Within DFT-PBEsol, the (11-20) surface of Au2SnSb (R3m) (4.1 Å film) is found to have a density of states within about 0.2 eV of the Fermi level of 0.480 states/eV per atom.

Within vdW-DF3-opt2, the (010) surface of Pd2Ni3GeSi3 (Amm2) (10.7 Å film) is found to have a computed band gap of 0.0 eV.

Within DFT-HSE06, a (10-10)-oriented Nb2V3Al surface (#194) (8.4 Å thin film) (remark: doubtful: it includes the strain energy of another functional's geometry) is found to have a surface energy of 2.5 J/m2.

Within BEEF-vdW, a V_Hf (q = 0) center (12-fold site) in Hf3PTe3 (#11) (28-atom cell, μi = μi(pure element)) (remark: doubtful: it includes the strain energy of another functional's geometry) is found to have a formation energy of 2.5 eV.

A two-dimensional (2D) nanosheet of SnZnSSe was studied in TM, where its computed widest gap near the Fermi level equals 1.775 eV and its computed gap between filled and empty levels equals 1.775 eV.

Within r2SCAN+rVV10, Na2CrO4 (I-42m) is found to have a mean electron effective mass of 3.14 m_e.

Within DFT (LDA), lead germanate (Pb5Ge3O11) (#143) (remark: doubtful) is found to have a formation energy of -1.6 eV/atom.

A Co_Pt (q = 0) center in Co2PtNi (#123) (32-atom cell, μi = μi(pure element)) was studied in DFT-PBEsol, where its formation energy equals 0.4 eV.

Within DFT-PBEsol, a (010)-cut slab of Co2Ge3 (around 10 angstroms thick, outermost germanium swapped out for aluminum) is found to have a mean distance to the nearest neighbour of 2.239 Å, a height between the outermost atoms of 7.479 Å and a distance from a replaced site to the nearest atom of the rest of the film of 2.293 Å.

a (101)-oriented NbRh surface (#123) (11.4 Å thin film) was studied in DFT (LDA) (remark: doubtful: it includes the strain energy of another functional's geometry), where its surface energy equals 2.6 J/m2.

Within DFT-HSE06, a sheet of WMoS2Se2 is found to have a computed widest gap near the Fermi level of 2.246 eV and a computed gap between filled and empty levels of 2.246 eV.

MnFeSnF6 (#5) was studied in DFT-PBEsol, where its net magnetic moment equals 1.0 μB/atom.

Zn substituting for In in Zr6InAl (P4/mmm) (1 in 4) was studied in DFT-r2SCAN, where its lattice constant a equals 4.406 Å, its lattice constant c equals 8.814 Å, its mean distance from the doped site to its 12 nearest neighbours equals 3.109 Å and its change in volume per atom equals -1.042 %.

Within r2SCAN+D3(BJ), a Ge_Ga center in SrZn3Ga (#107) (sublattice concentration 1/5) is found to have a density of states within about 0.4 eV of the Fermi level of 0.379 states/eV per atom.

Within DFT-HSE06, YPtPdIn (F-43m) (remark: doubtful: it includes the strain energy of another functional's geometry) is found to have a formation energy of -1.1 eV/atom.

A (100) film of InSnBi (about 9 Å thick) was studied in GAM (remark: doubtful), where its density of states within about 0.2 eV of the Fermi level equals 0.530 states/eV per atom.

NaLiTeF6 (#149) was studied in SevenNet-l3i5 (machine-learned potential), where its formation energy equals -2.4 eV/atom.

In substituting for Mo (site 1 of 2) in BaMo6Te6 (P-6) (1 in 12) was studied in DFT-HSE06, where its computed widest gap near the Fermi level equals 0.592 eV.

An In_Ge center in Sr2Ir2GaGe (#99) (sublattice concentration 1/4) was studied in DFT (LDA), where its density of states within about 0.4 eV of the Fermi level equals 0.450 states/eV per atom.

TaTiPtAl3 (#186) was studied in WC (remark: doubtful: it includes the strain energy of another functional's geometry), where its energy of mixing from Ta2PtAl3 and Ti2PtAl3 in the P63/mmc structure equals 13.53 meV/atom.

ScNaV2O7 (#5) was studied in DFT-PBEsol, where its volume equals 14 Å³/atom.

Within DFT-PBEsol, the (110) surface of strontium mononitride (SrN) (#12) (9.0 Å thin film) is found to have a surface energy of 0.8 J/m2.

a (10-10)-oriented Mg5Bi surface (#189) (19.2 Å thin film) was studied in DFT-HSE06 (remark: doubtful: it includes the strain energy of another functional's geometry), where its surface energy equals 0.7 J/m2.

MgYAlGe2 (#156) was studied in rev-vdW-DF2, where its density of states within about 0.4 eV of the Fermi level equals 0.170 states/eV per atom.

Within r2SCAN-L, a two-dimensional (2D) nanosheet of In6Ga2TeSe7 (remark: doubtful) is found to have an electron affinity of 4.1 eV.

Within BEEF-vdW, a Co_P (q = 0) center in CoP2O7 (#5) (30-atom cell, μi = μi(pure element)) (remark: doubtful: it includes the strain energy of another functional's geometry) is found to have a formation energy of 5.0 eV.

Within HSE12, Ti3ZnAl (#63) is found to have a density of states within about 0.2 eV of the Fermi level of 0.624 states/eV per atom.

Within optB88-vdW, the (010) surface of germanium disulfide (GeS2) (#43) (20.7 Å thin film) is found to have a computed band gap of 1.6 eV. In the lab, bulk GeS2 (amorphous) shows an optical gap of 3.07 eV.

Within rev-vdW-DF2, a (110)-oriented ScIrGa2 surface (#63) (11.5 Å thin film) is found to have a density of states within about 0.2 eV of the Fermi level of 0.510 states/eV per atom.

Within DFT-PBEsol, CsAcSSe (R3m) is found to have a mean electron effective mass of 0.55 m_e.

Within PBEsol+D3(BJ), a neutral Sb vacancy (site 3 of 4) in Al7As3Sb4 (R3m) (42-atom cell) is found to have a computed gap between filled and empty levels of 0.000 eV.

Within MGGAC, a neutral Hf vacancy in HfTi3Si4 (Pmc21) (32-atom cell) is found to have a density of states within about 0.4 eV of the Fermi level of 0.447 states/eV per atom.